Calculations on 2H-phase WS2 (P63/mmc) with 4.17% Mn-for-W substitution (dopant concentration 7.7×10²⁰ cm⁻³) (bulk layered crystal, periodic array of neutral dopants, at the undoped r2SCAN+rVV10 lattice, site symmetry mm2, no spin-orbit coupling) with LAK on r2SCAN+rVV10 geometries (remark: not checked against measurements; another form is close in energy, and other methods may prefer it) yield a CBM shift upon doping, with host-core alignment of 0.040 eV, a spectral weight retained by the conduction band edge of 84 %, a Mn contribution to the conduction band minimum of 4.2 % and a minority-minus-majority spin splitting of the conduction band minimum (CBM) of -0.077 eV.

With LAK on r2SCAN+rVV10 geometries, we obtain for 2H-MoS2 (P63/mmc) with C on 2.08% of the S sites (7.7×10²⁰ cm⁻³) (bulk layered crystal, periodic array of neutral dopants, at the undoped r2SCAN+rVV10 lattice, no spin-orbit coupling) (remark: not checked against measurements) a CBM shift upon doping, with host-core alignment of 0.064 eV, a spectral weight retained by the conduction band edge of 90 % and a C contribution to the conduction band minimum of 0.4 %.